We ran optPBE-vdW on the (10-10) surface of TiCu2Al (space group P63/mmc) (10.6 Å film) and found that its work function is 4.08 eV. We ran GGA-PBEsol on a (10-10)-oriented rhombohedral Ru5Rh surface (space group R32, rhombohedral) (8.1 Å thick) and found that its work function is 4.55 eV. When a (0 0 1)-oriented orthorhombic Ru2CuAl3 surface (space group Pmma, orthorhombic) (12.6 Å thick) is calculated with r2SCAN+SOC, the work function is 4.82 eV. We ran HSE on a (10-10)-oriented hexagonal MgSn5 surface (space group P-62m, hexagonal) (4.9 Å thick) and found that its work function is 4.26 eV. When a (1 1 0)-oriented tetragonal PtAu3 surface (space group P4/mmm, tetragonal) (8.1 Å thick) is calculated with r²SCAN, the work function is 5.29 eV. When a (001)-oriented slab of CrIr2 (~8 Å slab cut parallel to the {0001} planes of the hexagonal parent structure) is calculated with GGA-PBEsol, the work function is 5.31 eV. When a (110) film of Fe4Ge (about 9 Å thick) is calculated with HSE (remark: doubtful), the work function is 3.78 eV. We ran r2SCAN+D3(BJ)-ATM on a (1 0 1)-oriented tetragonal ScV2Ga4 surface (space group I4/mmm, tetragonal) (12.0 Å thick) and found that its work function is 4.73 eV. When a (1 1 0)-oriented tetragonal Sc3Ir2Zn surface (space group P4/mmm, tetragonal) (6.7 Å thick) is calculated with r2SCAN+SOC, the work function is 3.89 eV. We ran TM on a (1 0 0)-oriented tetragonal CaNiCN surface (space group P4/nmm, tetragonal) (8.6 Å thick) and found that its work function is 2.95 eV. We ran r²SCAN on the (10-10) surface of LaScP2 (space group R-3m) (11.5 Å film) and found that its work function is 2.99 eV. When a (10-10)-oriented Ti2InN MAX phase surface (10.6 Å thick) is calculated with r²SCAN, the work function is 3.65 eV. When a (10-10)-oriented rhombohedral YTaN2 surface (space group R-3m, rhombohedral) (4.6 Å thick) is calculated with BLYP, the work function is 2.75 eV. When a (1 1 0)-oriented tetragonal TiPtAu surface (space group I4mm, tetragonal) (7.1 Å thick) is calculated with HSE, the work function is 4.78 eV. We ran HSE on a (001)-oriented slab of HfAg (approximately 13 Å thick, with Zr on the outermost Hf sites) and found that its work function is 4.23 eV. We ran GGA-PBEsol on the (10-10) surface of CaCuAs (space group P-62m) (5.8 Å film) and found that its work function is 2.82 eV. When a (1 1 0)-oriented cubic TiRhCoZn surface (space group F-43m, cubic) (8.3 Å thick) is calculated with r2SCAN+rVV10, the work function is 4.61 eV. When the (010) surface of Sr4Cu2Al3 (space group C2/m) (8.0 Å film) is calculated with HSE, the work function is 2.50 eV. We ran GGA-PBEsol on a (11-20)-oriented rhombohedral NiCuAl3 surface (space group R3m, rhombohedral) (4.2 Å thick) and found that its work function is 4.50 eV. When the (100) surface of PdNiAu6 (space group I4/mmm) (10.1 Å film) is calculated with GGA-PBEsol, the work function is 5.30 eV. When a (11-20)-oriented trigonal BaYPt2P2 surface (space group P-3m1, trigonal) (6.2 Å thick) is calculated with WC, the work function is 3.28 eV. When a (1 0 0)-oriented tetragonal ZrIn2Al surface (space group I4/mmm, tetragonal) (4.1 Å thick) is calculated with HSE, the work function is 3.96 eV. When a (110)-oriented slab of PdSn (approximately 10 Å thick, with Si on the outermost Sn sites) is calculated with HSE, the work function is 4.47 eV. We ran HSE on the (110) surface of tetragonal CeC2 (space group I4/mmm) (10.5 Å film) and found that its work function is 2.27 eV. When CeC2 (I4/mmm) is measured, the work function is 2.49 eV. When a (001)-oriented slab of MoCoGe (approximately 14 Å thick, indexed in the ordered unit cell, with Zr on the outermost Mo sites) is calculated with r²SCAN (remark: doubtful), the work function is 3.58 eV. We ran HSE on the (10-11) surface of Co3Sn4 (space group R-3m) (10.3 Å film) and found that its work function is 4.33 eV. When the (11-20) surface of AlSnO3 (space group P-31m) (7.5 Å film) is calculated with HSE (remark: doubtful: a missing or small moment may come from starting with too little spin, or none), the work function is 3.80 eV. We ran SOGGA on a (1 0 0)-oriented tetragonal TiVAs surface (space group P4/nmm, tetragonal) (8.9 Å thick) and found that its work function is 3.97 eV. We ran r2SCAN+D3(BJ)-ATM on the (111) surface of Nb2Ru6B (space group Fm-3m) (4.5 Å film) and found that its work function is 4.97 eV. We ran r²SCAN on a (1 0 0)-oriented orthorhombic ZrSbSe surface (space group Immm, orthorhombic) (5.6 Å thick) and found that its work function is 3.52 eV. We ran HISS on a (1 0 0)-oriented tetragonal Fe3S surface (space group I-4, tetragonal) (8.9 Å thick) (remark: doubtful) and found that its work function is 4.08 eV. We ran vdW-DF3-opt2 on a (1 1 0)-oriented monoclinic NbP2 surface (space group C2/m, monoclinic) (12.0 Å thick) and found that its work function is 5.24 eV.